Calculated properties

dangling bond on an O atom bonded to two Hf, near the interface between amorphous HfO2 and 1L WS2, 1.2 Å into the a-HfO2 from interface 1 | HSE06+D3(BJ) (remark: one site in one model; this method missed its lab check) | vertical level above valence band of monolayer WS2 (charge 0 to -1): 1.36 eV | relaxation energy after the vertical transition (charge 0 to -1): 1.36 eV | mass-weighted displacement ΔQ between the charge states (0/-1): 7.5 amu^½ Å